First-principles data

r2SCAN+rVV10 gives La2NiSe (space group Cmcm) a real permittivity ε′ at 633 nm of -0.77 and an imaginary part of the dielectric function at 633 nm of 11.
r2SCAN predicts that tetragonal Rh5TiZn4 (space group P4/mmm, tetragonal) has a real permittivity ε′ at 633 nm of 2.5 and an imaginary part of the dielectric function at 633 nm of 18.
r2SCAN predicts that monoclinic NbTa6W2 (space group C2/m, monoclinic) has a real permittivity ε′ at 633 nm of -0.54 and an imaginary part of the dielectric function at 633 nm of 16.
r2SCAN predicts that tetragonal Hf2Pt2Sn (space group P4/mbm, tetragonal) has a real permittivity ε′ at 633 nm of 4.9 and an imaginary part of the dielectric function at 633 nm of 22.
r2SCAN predicts that tetragonal Ca2GeNi2Si (space group P4mm, tetragonal) has a real permittivity ε′ at 633 nm of 1.4 and an imaginary part of the dielectric function at 633 nm of 15.
r2SCAN predicts that rhombohedral B2F8In3 (space group R-3m, rhombohedral) has a real permittivity ε′ at 633 nm of 2.8 and an imaginary part of the dielectric function at 633 nm of 3.3.
r2SCAN gives tetragonal Pd2SnTb2 (space group P4/mbm, tetragonal) a real permittivity ε′ at 633 nm of 0.48 and an imaginary part of the dielectric function at 633 nm of 16.
r2SCAN gives monoclinic N6TaY3Zr2 (space group C2/m, monoclinic) a real permittivity ε′ at 633 nm of -7.5 and an imaginary part of the dielectric function at 633 nm of 2.3.
r2SCAN gives ScPtIn (space group Pnma) a real permittivity ε′ at 633 nm of 0.14 and an imaginary part of the dielectric function at 633 nm of 18.
r2SCAN gives rhombohedral ordered Hf0.25Zr0.75Al2 (space group R3m, rhombohedral) a real permittivity ε′ at 633 nm of 3.2 and an imaginary part of the dielectric function at 633 nm of 30.
r2SCAN predicts that orthorhombic Ga6PtRu5 (space group Immm, orthorhombic) has a real permittivity ε′ at 633 nm of 5.1 and an imaginary part of the dielectric function at 633 nm of 8.8.
r2SCAN predicts that rhombohedral Ir3Ni (space group R-3m, rhombohedral) has a real permittivity ε′ at 633 nm of -24 and an imaginary part of the dielectric function at 633 nm of 31.
r2SCAN predicts that SrRh4Zn8 (space group I4/mmm) has a real permittivity ε′ at 633 nm of -3.7 and an imaginary part of the dielectric function at 633 nm of 12.
r2SCAN predicts that trigonal As2P2TiZr3 (space group P3m1, trigonal) has a real permittivity ε′ at 633 nm of 3.2 and an imaginary part of the dielectric function at 633 nm of 20.
r2SCAN predicts that monoclinic BTa4Te5 (space group C2/m, monoclinic) has a real permittivity ε′ at 633 nm of 7.6 and an imaginary part of the dielectric function at 633 nm of 13.
r2SCAN gives hexagonal PtSnY (space group P-62m, hexagonal) a real permittivity ε′ at 633 nm of 2.3 and an imaginary part of the dielectric function at 633 nm of 21.